Computed values

crystal; symmetry; system; functional; remark; result
monoclinic AlCu; C2/m, monoclinic; vacancy on the aluminum sublattice, β = 125°; PBEsol + transition-state theory with r2SCAN vibrations; "the same calculation in r2SCAN missed its lab check on diffusion in compounds; its lowest form is Cu vacancy plus Cu on Al's site"; base-10 logarithm of the b-axis defect diffusivity in cm²/s at 300 °C -10.4
Al8Mo3; C2/m; Al vacancy, cell with β = 101°; PBEsol + transition-state theory with r2SCAN vibrations; the same calculation in r2SCAN missed its lab check on diffusion in compounds; log10 Dd ∥ a (defect diffusivity in cm²/s, T = 300 °C) -10.5
IrSi; Pnma; Ir-Si divacancy; PBEsol + transition-state theory with r2SCAN vibrations; "the same calculation in r2SCAN missed its lab check on diffusion in compounds; the perfect crystal would probably distort at 0 K; a lower path may exist; the crystal distorts easily, so it may depend on the cell"; base-10 logarithm of the b-axis defect diffusivity in cm²/s at 300 °C -13.4
the Si adatom on Si-terminated C49 HfSi2(021); -; ideal cut; r2SCAN + transition-state theory with r2SCAN vibrations; "this method missed its lab check on pure metals' adatoms; another, rearranged cut of this plane is lower; this ideal face wouldn't be stable in equilibrium"; log10[Dd (cm²/s)] along [100] at T = 300 °C -5.1
hexagonal Al3Zr4; P6/mmm, hexagonal; V_Zr-V_Al divacancy; RPBE + transition-state theory with r2SCAN vibrations; the same calculation in r2SCAN missed its lab check on diffusion in compounds; log10 of the basal-plane defect diffusion coefficient in cm²/s at 300 °C -14.7
cubic ZrAl3; Pm-3m, cubic; interstitial aluminum; RPBE + transition-state theory with r2SCAN vibrations; "the same calculation in r2SCAN missed its lab check on diffusion in compounds; the barrier is too low for transition-state theory"; log10(D_defect / cm² s⁻¹) at 300 °C -3.0
vacancy left by removing one Ti atom from the Si/Ti-terminated (010) surface of FeB-type TiSi; -; unreconstructed; PBEsol + transition-state theory with r2SCAN vibrations; "the same calculation in r2SCAN missed its lab check on pure metals' adatoms; this ideal face wouldn't be stable in equilibrium"; "log10 D_defect (cm²/s) at 300 °C, ⊥ [001] -16.2; log10 of the surface mass-transport diffusivity δD (cm³/s) at 100 °C across [001], stoichiometric crystal -39.5; log10 of the surface mass-transport diffusivity δD (cm³/s) at 300 °C across [001], stoichiometric crystal -28.7; log10 of the surface mass-transport diffusivity δD (cm³/s) at 400 °C across [001], stoichiometric crystal -25.7"
Si adatom on the Si-terminated (211) surface of CuAl2-type Ta2Si; -; unreconstructed; r2SCAN + transition-state theory with r2SCAN vibrations; "this method missed its lab check on pure metals' adatoms; another, rearranged cut of this plane is lower; this ideal face wouldn't be stable in equilibrium"; log10[Dd (cm²/s)] along [-111] at T = 300 °C -13.3
AuAl2; Fm-3m; interstitial Au; RPBE + transition-state theory with r2SCAN vibrations; the same calculation in r2SCAN missed its lab check on diffusion in compounds; log10(D_defect / cm² s⁻¹) at 300 °C -11.2
the Al adatom on Al/Ni-terminated D513 Ni2Al3(01-11); -; ideal cut, lowest-energy termination; RPBE + transition-state theory with r2SCAN vibrations; "the same calculation in r2SCAN missed its lab check on pure metals' adatoms; this ideal face wouldn't be stable in equilibrium"; "log10 D_defect (cm²/s) at 300 °C, ⊥ [100] -6.7; log10 of the surface mass-transport diffusivity δD (cm³/s) at 100 °C across [100], stoichiometric crystal -21.0; log10 of the surface mass-transport diffusivity δD (cm³/s) at 300 °C across [100], stoichiometric crystal -17.0; log10 of the surface mass-transport diffusivity δD (cm³/s) at 400 °C across [100], stoichiometric crystal -15.8"
NbSi2; P6222; interstitial Nb; r2SCAN + transition-state theory with r2SCAN vibrations; this method missed its lab check on diffusion in compounds; log10 of the defect diffusion coefficient along the c axis in cm²/s at 300 °C -10.4
Pd vacancy on the Pd/Si-terminated (10-10) surface of Fe2P-type Pd2Si; -; unreconstructed, termination with the lowest surface energy; r2SCAN + transition-state theory with r2SCAN vibrations; "this method missed its lab check on pure metals' adatoms; the vibrations may not be converged with the k-points; a lower path may exist; the crystal distorts easily, so it may depend on the cell; may be far off, as the crystal is nearly unstable"; "log10 D_defect (cm²/s) at 300 °C, ⊥ [001] -13.2; log10 of the surface mass-transport diffusivity δD (cm³/s) at 100 °C across [001], stoichiometric crystal -34.1; log10 of the surface mass-transport diffusivity δD (cm³/s) at 300 °C across [001], stoichiometric crystal -25.7; log10 of the surface mass-transport diffusivity δD (cm³/s) at 400 °C across [001], stoichiometric crystal -23.4"
hexagonal VSi2; P6222, hexagonal; interstitial silicon; PBEsol + transition-state theory with r2SCAN vibrations; the same calculation in r2SCAN missed its lab check on diffusion in compounds; log10 of the defect diffusion coefficient along the c axis in cm²/s at 300 °C -8.3
orthorhombic LuSi; Cmcm, orthorhombic; interstitial lutetium; RPBE + transition-state theory with r2SCAN vibrations; "the same calculation in r2SCAN missed its lab check on diffusion in compounds; its lowest form is Lu on Si's site plus Si interstitial"; base-10 logarithm of the b-axis defect diffusivity in cm²/s at 300 °C -16.4
the Zr adatom on Si/Zr-terminated CrB-type ZrSi(111); -; ideal cut, lowest-energy termination; PBEsol + transition-state theory with r2SCAN vibrations; "the same calculation in r2SCAN missed its lab check on pure metals' adatoms; uses lower magnetic states in which it wasn't relaxed; the path runs obliquely to this direction"; "log10[Dd (cm²/s)] along [1-10] at T = 300 °C -10.4; log10 of the surface mass-transport diffusivity δD (cm³/s) at 100 °C along [1-10], stoichiometric crystal -58.3; log10 of the surface mass-transport diffusivity δD (cm³/s) at 300 °C along [1-10], stoichiometric crystal -41.4; log10 of the surface mass-transport diffusivity δD (cm³/s) at 400 °C along [1-10], stoichiometric crystal -36.7"
the Sc vacancy on Sc/Si-terminated CrB-type ScSi(001); -; ideal cut; r2SCAN + transition-state theory with r2SCAN vibrations; "this method missed its lab check on pure metals' adatoms; a lower path may exist"; "log10[Dd (cm²/s)] along [100] at T = 300 °C -15.7; log10 of the surface mass-transport diffusivity δD (cm³/s) at 100 °C along [100], stoichiometric crystal -46.3; log10 of the surface mass-transport diffusivity δD (cm³/s) at 300 °C along [100], stoichiometric crystal -33.5; log10 of the surface mass-transport diffusivity δD (cm³/s) at 400 °C along [100], stoichiometric crystal -29.9"
NiSi2; Fm-3m; Ni-Si divacancy; PBEsol + transition-state theory with r2SCAN vibrations; "the same calculation in r2SCAN missed its lab check on diffusion in compounds; an unusually large prefactor, for which the harmonic approximation is untested"; log10(D_defect / cm² s⁻¹) at 300 °C -12.1
Cu2Al3; P-3m1; interstitial Al; RPBE + transition-state theory with r2SCAN vibrations; the same calculation in r2SCAN missed its lab check on diffusion in compounds; log10 of the basal-plane defect diffusion coefficient in cm²/s at 300 °C -5.3
the Cu adatom on Al-terminated θ-CuAl2(110); -; top atoms shifted to the lowest form found in the cut's own cell; r2SCAN + transition-state theory with r2SCAN vibrations; this method missed its lab check on pure metals' adatoms; "log10 D_defect (cm²/s) at 300 °C, ⊥ [1-11] -8.6; log10 of the surface mass-transport diffusivity δD (cm³/s) at 100 °C across [1-11], stoichiometric crystal -27.1; log10 of the surface mass-transport diffusivity δD (cm³/s) at 300 °C across [1-11], stoichiometric crystal -21.3; log10 of the surface mass-transport diffusivity δD (cm³/s) at 400 °C across [1-11], stoichiometric crystal -19.7"
PtAl; P213; interstitial Pt; PBEsol + transition-state theory with r2SCAN vibrations; the same calculation in r2SCAN missed its lab check on diffusion in compounds; log10(D_defect / cm² s⁻¹) at 300 °C -10.2
single Au atom adsorbed on the (10-1) surface (Al/Au termination) of P21/m-structured AuAl; -; ideal bulk cut, most stable termination, unit cell with β = 92°; PBEsol + transition-state theory with r2SCAN vibrations; "the same calculation in r2SCAN missed its lab check on pure metals' adatoms; a lower path may exist; may depend on the cell's size; this ideal face wouldn't be stable in equilibrium"; log10 D_defect (cm²/s) at 300 °C, ⊥ [010] -7.1
Mo3Al; Pm-3n; Mo vacancy; RPBE + transition-state theory with r2SCAN vibrations; the same calculation in r2SCAN missed its lab check on diffusion in compounds; log10(D_defect / cm² s⁻¹) at 300 °C -15.1
tetragonal TiAl3; I4/mmm, tetragonal; Ti–vacancy pair on the Al sublattice, D0_22 structure; RPBE + transition-state theory with r2SCAN vibrations; "the same calculation in r2SCAN missed its lab check on diffusion in compounds; its lowest form is Ti vacancy plus 2 × Ti on Al's site; uses lower magnetic states in which it wasn't relaxed"; log10 of the defect diffusion coefficient along the c axis in cm²/s at 300 °C -16.9
LaSi2; I41/amd; La vacancy; r2SCAN + transition-state theory with r2SCAN vibrations; "this method missed its lab check on diffusion in compounds; a lower path may exist"; log10 of the defect diffusion coefficient along the c axis in cm²/s at 300 °C -28.3